[r2SCAN ΔSCF on r2SCAN+rVV10 geometries] hydroxylated hexagonal La₂O₃(0001) (10.0 OH/nm²), W atom (in F5W; bonded to 5 F, and to 2 O of the surface) of the adsorbed product of the step O-H* + WF6 → O-WF5* + HF, adsorbed at a surface density of 0.83 × 10¹⁴ per cm² (remark: not checked against measurements; one of several forms of this termination; the surface is metastable, as it has a lower form; the product may have lower forms; a little less sure, as it converged slowly; less sure for a transition metal in a compound): core-level W 4f7/2 binding-energy shift (relative to W bonded to 6 F in gaseous WF6) = -6.24 eV, final-state (screening) part of the W 4f7/2 shift (relative to W bonded to 6 F in gaseous WF6) = -1.99 eV